The (001) facet of Mg5Pt2 (space group C2/c, #15) (7.5 Å thin film) was studied in SevenNet-l3i5 (machine-learned potential), where its surface energy equals 0.80 J m⁻².
The (0001) facet of Fe2MnNi2 (space group R-3m, #166) (8.0 Å thin film) was studied in HISS (remark: doubtful: it includes the strain energy of another functional's geometry), where its surface energy equals 1.91 J m⁻².